1. InCu2AuS4 (I-42m, tetragonal), neutral vacancy on the gold sublattice (V(Au)), periodic cell with 32 atoms: HSE06 (remark: doubtful: the average over energy may be far from the value at the Fermi level itself, and can even change the other way) N(E) within ~0.4 eV of E_F 0.513 states/eV per atom
2. Nb5O2 (I4/mmm, tetragonal): rVV10 N(E) within ~0.4 eV of E_F 0.649 states/eV per atom
3. Rh3ScB4 (P6_3/m, hexagonal), neutral vacancy on the scandium sublattice (V(Sc)), periodic cell with 32 atoms: r2SCAN N(E) within ~0.4 eV of E_F 0.258 states/eV per atom
4. La4Te2SeS (P2/m, monoclinic): r2SCAN (remark: doubtful: the average over energy may be far from the value at the Fermi level itself, and can even change the other way) N(E) within ~0.4 eV of E_F 0.509 states/eV per atom
5. Cu3Ag (R-3m, rhombohedral), silver-site lithium (Li(Ag)), with 25% lithium: PBEsol N(E) within ~0.4 eV of E_F 0.296 states/eV per atom
6. Ti2MoCu (P4/mmm): r2SCAN+rVV10 N(E) within ~0.4 eV of E_F 0.924 states/eV per atom
7. PtCa2SrBa (P4/mmm, tetragonal), neutral calcium antisite on the barium site (Ca(Ba)), periodic cell with 30 atoms: rMS-RPBEl N(E) within ~0.4 eV of E_F 0.765 states/eV per atom
8. SnSc3N2 (P6_3/mmc, hexagonal): HSE06 N(E) within ~0.4 eV of E_F 0.194 states/eV per atom
9. Ru3LaBa4O12 (C2/m, monoclinic): r2SCAN+rVV10 N(E) within ~0.4 eV of E_F 0.315 states/eV per atom, spin polarization P close to the Fermi level -31.50 %, largest atomic spin magnetic moment 1.399 Bohr magnetons
10. Ir4MnY2Si3 (P-4m2, tetragonal): PBEsol (remark: not the ground state) N(E) within ~0.4 eV of E_F 0.595 states/eV per atom, spin polarization P close to the Fermi level -9.70 %, largest atomic spin magnetic moment 1.666 Bohr magnetons
11. Ga2Au2Sr (P4/nmm, tetragonal): r2SCAN N(E) within ~0.4 eV of E_F 0.421 states/eV per atom
12. GaMn3Hf2 (P6_3/mmc, hexagonal): HSEsol N(E) within ~0.4 eV of E_F 0.515 states/eV per atom